Q: What does r2SCAN+D3(BJ) give for Hf2ZrS2TeSe3 (Cm)?
A: The mass per unit volume is 6.278 g/cc, the average nearest-neighbour interatomic distance is 2.631 Å, the lattice parameter a is 14.24 Å, the lattice constant b is 3.761 Å, the unit-cell edge length c is 9.052 Å and the ∠(a, c) of the conventional cell is 106.9 deg.

Task: estimate the CHGNet 0.3.0+D3(BJ) (machine-learned potential) result for rhombohedral ordered CdSe0.5Te0.5 (R3m) (uniaxial [0001] strain of +2%).
Answer: strain-induced change in total energy 0.543 meV/atom and uniaxial stress (+ tensile, − compressive) 0.187 GPa

Q: What does PET-OMat-S+D3(BJ) (machine-learned potential) give for chalcopyrite-type CuPN2?
A: The mean atomic volume is 9.5 A^3/atom.

Task: estimate the PBEsol result for triclinic AlRbBr6 (P1).
Answer: mean atomic volume 38.1 A^3/atom

Task: estimate the MACE-MPA-0 (machine-learned potential) result for Co4HfZrSi4 (Cmmm).
Answer: mean atomic volume 13.5 A^3/atom

Task: estimate the r2SCAN result for tetragonal Al2Ru2LaB (P4/mmm).
Answer: ΔHf -0.69 eV/atom

Q: What does r2SCAN+D3(BJ) give for BiAsSe3 (R3m) (at 3 GPa)?
A: The relative volume change is -6.374 %.

Task: estimate the PBEsol result for orthorhombic HfCu2Rb2S4 (C222) (+3% [001] uniaxial strain, lateral dimensions fixed) (remark: without LO-TO splitting).
Answer: top zone-centre optical mode 380 cm-1

Task: estimate the r2SCAN result for rhombohedral ordered Mg0.5Cd0.5O (R-3m) ((0001) biaxial strain, ε = +1.6%).
Answer: lattice parameter a 3.190 Å, unit-cell edge length c 15.58 Å, mass per unit volume 6.119 g/cc, average nearest-neighbour interatomic distance 2.210 Å, shortest Cd–X distance (X in the first shell) 2.354 Å and distance from Cd to its farthest first-shell neighbor 2.354 Å

Task: estimate the PBEsol result for orthorhombic Zn6SeSTe4 (I222).
Answer: CBM effective mass 0.06 mₑ

Q: What does r2SCAN give for hexagonal Ti2NAs (P6_3/mmc)?
A: The mean atomic volume is 12.8 A^3/atom.

Task: estimate the PBEsol result for Al3GaSi2O10 (Pnn2).
Answer: isotropic aggregate VS 4.923 km/s and θD^el 732.2 K

Q: What does RPA@PBEsol give for orthorhombic Au2Cr (Fmmm) (remark: doubtful: it includes the strain energy of another functional's geometry)?
A: The ΔHf is 0.01 eV/atom.

Q: What does DD-RSH-CAM give for orthorhombic AlAuSeS (Pma2)?
A: The computed band-gap energy is 3.09 eV.

Q: What does WC give for tetragonal Cu3AgPd2 (P4/mmm)?
A: The ΔHf is -0.05 eV/atom.

Q: What does PBEsol give for tetragonal CuAgYLa (P4mm)?
A: The bulk modulus B is 67 GPa.

Task: estimate the Stillinger-Weber (force field) result for rhombohedral ordered Cd0.2Zn0.8Se (R3m) ((0001) biaxial strain, ε = -0.75%).
Answer: strain-induced change in total energy 1.037 meV/atom and half-trace of the in-plane stress tensor (compression negative) -0.926 GPa

Q: What does PBEsol give for InPOTeSe2 (P1)?
A: The isotropic aggregate VS is 1.477 km/s and the θD^el is 164.5 K.

Q: What does PBEsol give for rhombohedral ordered ZnSnSe0.5Te1.5 (R3m)?
A: The mass per unit volume is 6.785 g/cc, the average nearest-neighbour interatomic distance is 2.899 Å, the lattice parameter a is 4.147 Å, the unit-cell edge length c is 40.92 Å and the average nearest-neighbor distance at the 6-coordinate Zn site is 2.834 Å.

Task: estimate the HSE06 result for orthorhombic GaAgSc (Imm2).
Answer: computed band-gap energy 0.00 eV

Q: What does PBEsol on HSE06 bands + SOC give for GeSiC2 (P-6m2)?
A: The hole mobility in the ab plane at 300 K is 91.48 cm²/(V s), the out-of-plane (c-axis) hole mobility at 300 K is 13.28 cm²/(V s), the 300 K mobility of holes in the loading direction is 91.48 cm²/(V s) and the average μh normal to the stress axis at 300 K is 52.38 cm²/(V s).

Task: estimate the HSE06+D3(BJ) result for hexagonal VS2 (P6_3/mmc).
Answer: net magnetization 0.34 μB/atom

Q: What does r2SCAN give for orthorhombic Al2SrO4 (Pnma) (at a pressure of 5 GPa)?
A: The lowest optical-branch frequency at the BZ center (negative for an imaginary mode) is 110.1 cm-1, the mean clamped-ion dielectric constant is 3.401 and the long-wavelength index of refraction (isotropic average) is 1.844.
In the lab, Al2SrO4 (P21) at ambient pressure shows a refractive index of 1.649 (at 589 nm, least principal value).

Q: What does HSE06 give for orthorhombic PbSrO2 (Pmmn) (in the SrSnO2 lattice)?
A: The computed minimum direct energy gap is 2.136 eV.

Q: What does PBEsol give for tetragonal ZnRhSc2 (P4/mmm) (remark: without LO-TO splitting)?
A: The top zone-centre optical mode is 265 cm-1.

Task: estimate the HISS result for trigonal ordered Hf0.5Zr0.5S0.75Se1.25 (P3m1) (+3% biaxial strain parallel to (0001), zero out-of-plane strain).
Answer: computed minimum direct energy gap 2.332 eV

Q: What does GW (G0W0@HSE06) give for Li2CdPbO4 (I-42m)?
A: The computed band-gap energy is 2.69 eV.

Task: estimate the PBEsol result for tetragonal ordered Mg0.2Cd0.8Se (I-4m2).
Answer: bulk modulus B 51 GPa

Q: What does SevenNet-l3i5 (machine-learned potential) give for rhombohedral SnNi2La (R-3m)?
A: The bulk modulus B is 87 GPa.

Q: What does PET-OMAD-S (machine-learned potential) give for monoclinic In4ScLuS8 (C2/m) (-3% biaxial strain parallel to (010), zero out-of-plane strain)?
A: The lowest optical-branch frequency at the BZ center (negative for an imaginary mode) is 29.18 cm-1.

Q: What does PET-OMAD-S (machine-learned potential) give for Nb4Mo (I4/m) (+0.5% biaxial strain in the (001) plane)?
A: The lowest optical-branch frequency at the BZ center (negative for an imaginary mode) is 136.2 cm-1.

Task: estimate the WC result for TlRbHgTe (F-43m).
Answer: hole effective mass mh* harmonically averaged over directions 0.835 mₑ, Voigt–Reuss–Hill shear modulus 1.34 GPa, Young's modulus (Voigt–Reuss–Hill average) 3.94 GPa, elastic tensor component C11 28.80 GPa and elastic tensor component C12 18.92 GPa